## surface-bound BH on the (10-15) facet of ruthenium, slab cell with a surface area of 1.35 nm²
rev-vdW-DF2 results
remark: lies above a mixture of thinner and denser layers in rev-vdW-DF2
adlayer formation energy per adsorbate at 8.9/nm², with gaseous BH3 and H2 as reference states: -2.00 eV

## CH adsorbate layer on the mixed Si–Ti termination of C54 TiSi2(131) (axis convention a < b < c), slab cell with a surface area of 1.11 nm²
r²SCAN+rVV10//rev-vdW-DF2 results
remark: not checked against measurements
adlayer formation energy per adsorbate at 0.9/nm², with gaseous CH4 and H2 as reference states: 0.78 eV
adlayer formation energy per adsorbate at 3.6/nm², with gaseous CH4 and H2 as reference states: 0.87 eV
adlayer formation energy per adsorbate at 5.4/nm², with gaseous CH4 and H2 as reference states: 0.97 eV
adlayer formation energy per adsorbate at 7.2/nm², with gaseous CH4 and H2 as reference states: 1.03 eV
adlayer formation energy per adsorbate at 9.0/nm², with gaseous CH4 and H2 as reference states: 1.16 eV